Computed values

Compound; System; Method; Remark; Core-level Ti 2p3/2 binding energy (from the Fermi level, calibrated to one measured line) [eV]; Core-level Ti 2p binding-energy shift (relative to the mean line inside the electrode without the defect) [eV]
a-HfO2 between two TiN(001) contacts (5.2 extra O/nm²); "Ti atom (bonded to 5 N at 2.00 to 2.15 Å and 1 C at 2.15 Å; bonded to the added C; in the electrode's outer plane) at C on O's site (in the electrode's outer plane) in a stack"; LAK ΔSCF on r2SCAN geometries; "atoms' shifts narrowly missed their lab check; one small model of the interface; the stack has a lower, rebuilt form; includes a wider rearrangement of the stack; atoms move off their sites"; 455.41; 0.48